With GGA-PBEsol, we obtain for the neutral Cr vacancy (site 1 of 2) in Cr2CaSrO8 [I-4m2] (calculated in a cell of 36 atoms) a net spin moment of the cell of 6 μB and a largest spin moment on one atom of 1.352 μB.
Calculations on Co substituting for Cu in Cu3N [Pm-3m] (1 in 24) with GGA-PBEsol yield a net spin moment of the cell of 2.05 μB and a largest spin moment on one atom of 1.494 μB.
With GGA-PBEsol, we obtain for a neutral O vacancy (6-fold site) in Ba6HfO8 [Fm-3m] (30-atom cell) (remark: doubtful: the moment doesn't fit the electron count, so bands are partly filled on this k-mesh) a net spin moment of the cell of 0.870 μB and a largest spin moment on one atom of 0.027 μB.
With GGA-PBEsol, we obtain for a neutral H interstitial in NiBi2PtO6 [R3] (30-atom cell) a net spin moment of the cell of 5 μB and a largest spin moment on one atom of 1.317 μB.
With GGA-PBEsol, we obtain for AlGa6TiAs8 [P1] (middle one of the dopant pairs) (remark: doubtful: the moment doesn't fit the electron count, so bands are partly filled on this k-mesh) a net spin moment of the cell of 1.688 μB and a largest spin moment on one atom of 0.680 μB.
Calculations on Al-site Co (site 1 of 3) in Al2ScN3 [P-6m2] (substituted fraction x = 1/12) with BEEF-vdW yield a net spin moment of the cell of 2.001 μB and a largest spin moment on one atom of 1.529 μB.
Calculations on Li substituting for V in alpha-V2O5 [Pmmn] (1 in 8) with r2SCAN+D3(BJ)-ATM yield a net spin moment of the cell of 2 μB and a largest spin moment on one atom of 0.714 μB.
Calculations on Ba-site Rb in HfTi2BaO6 [Pmn21] (substituted fraction x = 1/4) with r2SCAN+D3(BJ)-ATM yield a net spin moment of the cell of 7 μB and a largest spin moment on one atom of 0.703 μB.
Calculations on the neutral Mg vacancy (site 1 of 3) in Cd3Mg3S5Se [Pm] (calculated in a cell of 24 atoms) with SCAN (remark: doubtful: the moment doesn't fit the electron count, so bands are partly filled on this k-mesh) yield a net spin moment of the cell of 1.611 μB and a largest spin moment on one atom of 0.346 μB.
Calculations on W-site Fe in scheelite WCaO4 (x_Fe = 12.5%) with GGA-PBEsol yield a net spin moment of the cell of 2 μB and a largest spin moment on one atom of 1.237 μB.
Calculations on Ti-site Fe in TiZrBa2O6 [P4mm] (substituted fraction x = 1/4) with r2SCAN+rVV10 yield a net spin moment of the cell of 4 μB and a largest spin moment on one atom of 3.213 μB.
Calculations on vanadium-site Cr in VTiO4 [Pca21] (x_Cr = 12.5%) with mBEEF yield a net spin moment of the cell of 9 μB and a largest spin moment on one atom of 2.840 μB.
With r²SCAN, we obtain for the neutral As vacancy (next to 3 Al and 1 Ga) in Al3GaAs3Sb [P3m1] (calculated in a cell of 32 atoms) (remark: doubtful: the moment doesn't fit the electron count, so bands are partly filled on this k-mesh) a net spin moment of the cell of 0.889 μB and a largest spin moment on one atom of 0.094 μB.
Calculations on Cu-site Co in Ga3CuAs2Se2 [P-4m2] (substituted fraction x = 1/4) with vdW-DF-C09 yield a net spin moment of the cell of 2.075 μB and a largest spin moment on one atom of 1.827 μB.
Calculations on As substituting for O (site 2 of 2) in PdSO4 [C2/c] (1 in 32) with WC yield a net spin moment of the cell of 1 μB and a largest spin moment on one atom of 0.599 μB.
Calculations on Rb-site Sr in InLiRb2F6 [Fm-3m] (substituted fraction x = 1/8) with PBEsol+D3(BJ) (remark: doubtful) yield a net spin moment of the cell of 0.000 μB and a largest spin moment on one atom of 0.000 μB.
Calculations on neutral interstitial C in Co3Rh [P63/mmc] (calculated in a cell of 24 atoms) with BEEF-vdW (remark: doubtful) yield a net spin moment of the cell of 33.67 μB.
Calculations on the neutral Y vacancy (site 1 of 2) in InSc3Y2N6 [Pmm2] (calculated in a cell of 24 atoms) with r²SCAN (remark: doubtful: the moment doesn't fit the electron count, so bands are partly filled on this k-mesh) yield a net spin moment of the cell of 2.746 μB and a largest spin moment on one atom of 0.330 μB.
Calculations on Ga-site Cu in tetragonal GaAgS2 (substituted fraction x = 1/8) with GGA-PBEsol (remark: doubtful: the moment doesn't fit the electron count, so bands are partly filled on this k-mesh) yield a net spin moment of the cell of 0.732 μB and a largest spin moment on one atom of 0.112 μB.
Calculations on Cl-site Te in rock-salt AgCl [Fm-3m] (x_Te = 3.7%) with DSH (remark: doubtful) yield a net spin moment of the cell of 1 μB and a largest spin moment on one atom of 0.405 μB.
With DSH, we obtain for Se-site As in YSeF [P63/mmc] (substituted fraction x = 1/8) (remark: doubtful) a net spin moment of the cell of 1 μB and a largest spin moment on one atom of 0.348 μB.
With mBEEF, we obtain for Fe-site Co (site 3 of 3) in Al2Fe3W2 [R3m] (substituted fraction x = 1/12) (remark: doubtful: the moment doesn't fit the electron count, so bands are partly filled on this k-mesh) a net spin moment of the cell of 0.778 μB and a largest spin moment on one atom of 1.258 μB.
With r²SCAN, we obtain for the neutral Pd vacancy (site 2 of 2) in NiPd6Ti [P4/mmm] (calculated in a cell of 32 atoms) (remark: doubtful: the cells may be in different spin or electronic states, so their differences needn't come from the stated change) a net spin moment of the cell of 6.628 μB.
Calculations on neutral interstitial Li in VCsS2O8 [P-3] (calculated in a cell of 36 atoms) with GGA-PBEsol yield a net spin moment of the cell of 7 μB and a largest spin moment on one atom of 1.844 μB.